First-principles data

Crystal	Functional	Remark	Δ_rE for separately adsorbed species [eV]
reaction NiCp2* → Ni(Cp)* + (Cp)* on Ni(111)	r²SCAN+rVV10//rev-vdW-DF2	this method puts whole depositions too far uphill	-1.78